DFT results

According to TASK, a vacant In site near the interface of HfO₂ with In-terminated InAs(001) (within the InAs layer, 1.0 Å from its lower (001) face (cation-terminated) adjoining HfO₂ at interface 2, first shell 2 As + 2 O) (remark: one site in one model; the defect moves or rebonds away from this site; the same calculation in HSE06 missed its lab check) has a transition level above valence band of InAs (+3/+1) of 0.06 eV.
According to HSE06, V_As near the Al₂O₃/InAs(001) interface (In-terminated InAs) (8.2 Å into the InAs from interface 2, the lower cation-terminated (001) face of InAs against Al2O3, at a site bonded to 4 In) (remark: one site in one model; one charge is only metastable; a charge may be bound only by the small cell; this method missed its lab check) has a transition level above valence band of InAs (-1/-2) of 1.18 eV, a transition level below conduction band of InAs (-1/-2) of -0.93 eV, a transition level above valence band of amorphous Al2O3 (-1/-2) of 2.98 eV and a transition level below conduction band of amorphous Al2O3 (-1/-2) of 2.46 eV.